First-principles data

Q: What does hybrid DFT (HSE06) give for the Sb_Si-Cᵢ complex in silicon (Si) (energetically preferred configuration in each charge state) (remark: a charge isn't stable at this strain)?
A: The transition level above the valence band top at +2% biaxial strain in the (001) plane in the most favourable orientation (0/-1) is 0.899 eV.

Task: estimate the hybrid DFT (HSE06) result for the Mg_C-O_C complex in diamond (carbon) (energetically preferred configuration in each charge state) (remark: the spin is unsure; it may have changed its form).
Answer: transition level above the valence band top at +2% biaxial strain in the (001) plane in the most favourable orientation (0/-1) 2.000 eV and transition level above the valence band top at +1% strain under uniaxial stress along [110] in the most favourable orientation (0/-1) 2.140 eV